Computed values

[r²SCAN+U] ZnFeSnO4 (space group P4122): n(Zn 3d) per atom summed over filled states = 9.9, occupied Zn 3d band centre relative to the VBM = -5.65 eV, n(Fe 3d) per atom summed over filled states = 6.2, occupied Fe 3d band centre relative to the VBM = -3.53 eV, n(Sn 5s) per atom summed over filled states = 0.6, occupied Sn 5s band centre relative to the VBM = -7.97 eV
[DFT (r2SCAN)] TiCoPtAl (space group F-43m): elastic stiffness C11 = 260 GPa, elastic stiffness C12 = 153 GPa, elastic stiffness C44 = 129 GPa
[r²SCAN+rVV10] Re3Te4Cl (space group P-1): zz component of the Cl electric-field-gradient tensor in its principal axis system = 18.1 ×10²¹ V/m², (V_xx − V_yy)/V_zz at the Cl site = 0.03, unsigned quadrupole coupling constant (QCC) of Cl = 35.8 MHz, max. NQR freq. (Cl) = 17.9 MHz
[hybrid DFT (HSE06)] Y2MnFeO6 (space group P21/c): calculated E_g (direct) = 2.65 eV
[DFT (r2SCAN)] SrCa2Sn9 (space group P4/mmm): unsigned quadrupole coupling constant (QCC) of Ca = 0.166 MHz, max. NQR freq. (Ca) = 0.036 MHz
[DFT (r2SCAN)] BaPtAuSn2 (space group P4/nmm): formation energy from the elements = -0.78 eV atom⁻¹
[DFT (r2SCAN)] Co3NiSi8 (space group Pm-3m) (remark: metallic, and in good metals electrons carry most of the heat): electron thermal conductivity k_e at 300 K (WF law) = 86 W/(m K), Pugh's ductility index (B/G) = 2.26, longitudinal wave velocity = 7.81 km s⁻¹, v_t = 4.12 km s⁻¹, average sound speed v_avg = 4.61 km s⁻¹, Debye temp. = 590 K, κ_L,min = 1.7 W/(m K)
[DFT (r2SCAN)] MgCoAl4 (space group Pmma): Co-3d N(E_F) per eV per Co atom = 0.42, Al-3p N(E_F) per eV per Al atom = 0.18
[DFT (r2SCAN)] SrYPd2Al4 (space group Amm2): ρλ along the worst axis = 23.9 ×10⁻¹⁶ Ω m²
[r²SCAN+rVV10] C6H18HgMnN4Sb2Se5 (space group P-1): mean Se Bader volume = 34.9 Å³
[DFT (r2SCAN)] CoIrSn4 (space group P4/mmm): R at λ = 450 nm = 47 %, R at λ = 550 nm = 51 %, R at λ = 633 nm = 49 %, R at λ = 650 nm = 49 %
[DFT (r2SCAN)] Zr2AgAu2 (space group P4/mbm) (remark: metallic, and in good metals electrons carry most of the heat): Pugh's ductility index (B/G) = 2.74, longitudinal wave velocity = 4.23 km s⁻¹, v_t = 2.10 km s⁻¹, average sound speed v_avg = 2.35 km s⁻¹, Debye temp. = 258 K, κ_L,min = 0.64 W/(m K)